Computed values

| compound | system | functional | share of the mode's kinetic energy (on the defect's P) | share of the mode's kinetic energy (on a Ga 2.20 Å from the defect's P) | share of the mode's kinetic energy (on a Ga 2.21 Å from the defect's P) | share of the mode's kinetic energy (on a nearby P) | angle of the motion from the c axis (for the defect's P) [degrees] |
|---|---|---|---|---|---|---|---|
| wurtzite gallium(III) nitride | P–P complex (P_N–P_N), charge 0, Cs symmetry, local vibrational mode: the 3rd highest of 4, in a phonon gap | DFT (r2SCAN) | 0.72 | 0.13 | 0.07 | 0.02 | 46 |